With PET-MAD-S 1.6 (machine-learned potential), we obtain for Ag2AlCl6Na (space group Fm-3m) a formation enthalpy of -1.16 eV/atom.
Calculations on AuGa4Zn5 (space group R-3m) with SG4 (remark: doubtful: it includes the strain energy of another functional's geometry) yield a formation enthalpy of -0.02 eV/atom.
Calculations on Au4MgPd4 (space group I4/mmm) with AM05 (remark: doubtful: it includes the strain energy of another functional's geometry) yield a formation enthalpy of -0.26 eV/atom.
With DFT-PBEsol, we obtain for As2O8Sr3 (space group R-3m) a formation enthalpy of -2.37 eV/atom. Measurements on it find a formation enthalpy of -800.7 kcal/mol (single crystal, 298 K).
Calculations on CsNaBr2 (space group P4/nmm) with PBEsol+D3(BJ) yield a formation enthalpy of -2.05 eV/atom.
With DFT-r2SCAN, we obtain for Be2CdHgTe4 (space group I-42m) a formation enthalpy of -0.36 eV/atom.
Calculations on PtFePdNi (space group P2/m) with DFT-PBEsol yield a formation enthalpy of -0.05 eV/atom.
Calculations on CdCs4MgSi2 (space group C2/m) with r2SCAN+rVV10 (remark: doubtful: it includes the strain energy of another functional's geometry) yield a formation enthalpy of -0.06 eV/atom.
With WC, we obtain for O8Pb2Sn3 (space group C2/m) (remark: doubtful: it includes the strain energy of another functional's geometry) a formation enthalpy of -1.54 eV/atom.
Calculations on AsAuIn2S2 (space group I-4m2) with DFT (LDA) yield a formation enthalpy of -0.29 eV/atom.
With SevenNet-l3i5+D3(BJ) (machine-learned potential), we obtain for CsN2O8Ta (space group C2/m) a formation enthalpy of -1.03 eV/atom.
With DFT (LDA), we obtain for CGaNbTi (space group Pm) (remark: doubtful: it includes the strain energy of another functional's geometry) a formation enthalpy of -0.73 eV/atom.